DFT results

When Zn2PI (space group Cm) is calculated with PBE, the average Zn-site bond length (3 nearest neighbors) is 2.514 Å.